ZrAl2Ge in I4/mmm was studied in PBEsol, where its bulk modulus B0 equals 113 GPa.

Within r2SCAN, Ca2AgAu in Fm-3m is found to have a bulk modulus B0 of 48 GPa.